r2SCAN+rVV10 predicts that an O atom (bonded to O, and to N of the surface) of intact adsorbed O3 on aminated monoclinic HfO$_{2}$(001) (bridging NH$_{2}$: 3.8 nm⁻², bridging OH: 3.8 nm⁻²) (adsorbed at an areal density of 0.95/nm²) (remark: the surface is metastable, as it has a lower form; at best metastable, as a reacted form is lower; a bond of the surface opens) has a d(O–O) of 1.44 Å, an oxygen–nitrogen bond distance to the surface of 1.44 Å and a height above the topmost non-hydrogen atom of the adsorbate-free surface of 1.8 Å.

rev-vdW-DF2//r2SCAN+rVV10 predicts that the ligand transfer F* + BCl3 → Cl* + BFCl2, which hands Cl to a top Sn atom (originally bonded to 6 F; already with 2 Cl in place of as many F) on SnF4(001) (1.65 nm² cell) (remark: not checked against measurements) has an E$_{ads}$ before reaction (negative = bound) of -0.28 eV and a reaction energy from the separated reactants to the adsorbed products, before desorption of 0.04 eV.

r2SCAN molecular dynamics predicts that the recoil ejection of H from the surface of GaN(10$\bar{1}$0) with one F on each top Ga and one H on each top N (5.469 eV H recoil perpendicular to and away from the surface, site 0.65 Å below the outermost atom, 1 H–N surface bond, cell area 0.99 nm², 0 K, one run) has a spin moment inside the atomic spheres of the hydrogen at 1.79 fs of 0.00 μ_B, a spin moment inside the atomic spheres of the hydrogen at 4.33 fs of 0.22 μ_B, a spin moment inside the atomic spheres of the hydrogen at 8.36 fs of 0.32 μ_B, a spin moment inside the atomic spheres of the hydrogen at 14.17 fs of 0.36 μ_B and a spin moment inside the atomic spheres of the hydrogen at 21.49 fs of 0.37 μ_B.

r2SCAN+rVV10//rev-vdW-DF2 gives the reaction Rh(Cp)* → Rh(cyclo[CCHCHCHCH])* + H* on Al/Rh-terminated RhAl(110) precovered with 3.0 Cl per nm² (cell cross-section 1.01 nm^2) (remark: the same calculation in rev-vdW-DF2 missed its lab check on clean surfaces' barriers) an activation energy from the adsorbed reactant of 1.33 eV and a reverse barrier height, E$_{b}$,rev, from products at infinite separation on the surface of 1.12 eV.

B3LYP-D4/C-PCM predicts that the first intermediate in the aqueous cleavage of the Si-Sb bond of SiF3-SbH2 (a cluster model of antimony-doped silicon) by water (3 further explicit waters, in pure water, associative path; at this point: adduct) has a Si(central)–Sb(leaving) bond length of 2.601 Å, a Si-O bond length (entering group) of 1.697 Å and an angle between the newly bound group and the leaving group at the reaction center of 126 °.

r2SCAN+rVV10 gives SiH2(NEt2)2 adsorbed on bare Ta(110) (coverage 0.81 per nm², reacted: split into SiC8H21N2 (on Ta) and H (on Ta), 1 Si-H bond opened) (remark: this method missed its lab check; other products may be lower) a reactive adsorption energy from the gas (negative if exothermic) of -4.12 eV.

a mean-field microkinetic model on rev-vdW-DF2 (worse than guessing on published processes) gives thermal ALD of NiAl on Al-terminated NiAl(100) from Ni(EtCp)2, then Al(N(CH3)2)3, then H2 (doses: 10 Pa for 2 s then 100 Pa for 10 s then 100 Pa for 10 s, with 5 s purges) (remark: this model missed its lab check; the model has no sink for the precursor's carbon, so any that stays limits growth; no growth of NiAl, with solid C favoured; that may be false, as this functional puts deposition too far uphill; not yet steady) a net Al deposition per ALD cycle at 100 °C of 0.00 atoms/nm² and a net Ni deposition per ALD cycle at 100 °C of 0.00 atoms/nm².

r²SCAN predicts that Cu (No. 225) (shear plane (110), shear direction [001], remaining stresses zero) (remark: past the first instability in r2SCAN) has a relative volume change at 17.5% shear strain of 2.6 %.

LAK on r2SCAN geometries gives an O atom (bonded to 3 Ga at 1.86 to 1.94 Å) in amorphous Ga-Zn-O with Ga:Zn = 1:1 (pristine structure from quench run 4) (remark: such values missed their lab check; a learned potential made the glass) a C_Q(¹⁷O) of 5.29 MHz.

RPBE on rescaled r2SCAN geometries predicts that the W-F complex (substitutional W and off-center substitutional F on two Mo sites) in Mo (No. 229) (separated by 4.17 Å, their lattice sites by 3.15 Å, no host atom adjacent to both, 5 Mo around F, 108-site supercell) (remark: the same calculation in r2SCAN missed its lab check on indium's pairs in Cu and Ag; may include binding to the vacancy beside F) has an E$_{b}$ (positive if bound) of 0.006 eV.

ωB97M-V//r2SCAN+rVV10 predicts that atomic N on the (2×1)-reconstructed germanium (100) surface whose dimers each carry one SH and one H, with SH always on the same side of the row (areal density of adsorbates: 0.78 nm⁻²) (remark: not checked against measurements; at best metastable, as a reacted form is lower in r2SCAN+rVV10; a bond of the surface opens) has an electronic adsorption energy ΔE$_{ads}$, exothermic negative of -3.13 eV and an adsorption energy using one-half the total energy of free N$_{2}$ as the zero of 1.87 eV.

PBEsol on HSE06 geometries gives a Cl–As defect pair (ClC–AsSi) in 4H-SiC (No. 186) (4H polytype, charge +1, spin 1/2, on the hexagonal site of C and the hexagonal site of Si, about Cs symmetry, nucleus: C with 4 Si at 1.83 to 1.90 Å, 1.83 Å from the atom with the most spin) an isotropic ¹³C hyperfine coupling constant of 25.2 MHz, a ¹³C anisotropic hyperfine parameter b (A∥ = a + 2b) of 1.18 MHz and a Voronoi spin population of the atom of 0.026 electrons.

r²SCAN gives vacancy-mediated migration of Rh in MoC (No. 187) (Mo-site species + V_Mo pair, chemical-potential range cut off by elemental precipitation or spontaneous vacancies, stability against other compounds not imposed) (remark: this method missed its lab check; diffusion in real samples may be far faster) an activation energy for diffusion including vacancy formation in the molybdenum-rich limit of 8.79 eV and an activation energy for diffusion including vacancy formation in the carbon-rich limit of 8.36 eV.

RPBE on r2SCAN geometries gives one impact of a neutral 75 eV Ar atom on bare Ru(0001) slab (incidence along the surface normal, lateral distance 0.77 Å to an Ru at the top and 1.30 Å to an Ru 2.0 Å below the top, slab temperature 0 K, at peak projectile force) (remark: not checked against measurements; one trajectory, not a mean) a potential energy referenced to the undisturbed surface and a distant projectile of 38.41 eV.

DD-PBE0 on HSE06 geometries gives S on N's site next to a vacancy of Al in wurtzite AlN (P63mc) (charge +1, spin 3/2, about Cs symmetry, nucleus: Al with 4 N at 1.88 to 1.89 Å, 1.88 Å from the atom with the most spin, mean of 2 alike, the higher in isotropic coupling's size of 2 such) (remark: the ground state is unsure) a ²⁷Al quadrupolar coupling constant of -2.74 MHz and a Voronoi spin population of the atom of -0.001 electrons.

r2SCAN+rVV10//rev-vdW-DF2 predicts that the deposition of TiSi$_{2}$(s) from TiBr$_{4}$(g) and 6 SiH$_{2}$I$_{2}$(g), releasing 4 SiBrI$_{3}$(g) and 6 H$_{2}$(g) (remark: this method missed its lab check, putting depositions too far uphill) has an electronic contribution to the reaction energy of 0.20 eV, a Δ$_{r}$G at 200 °C, p$_{i}$ = 1 bar for every gas of -1.01 eV, a Δ$_{r}$G at 300 °C, p$_{i}$ = 1 bar for every gas of -1.22 eV and a Δ$_{r}$G at 400 °C, p$_{i}$ = 1 bar for every gas of -1.45 eV.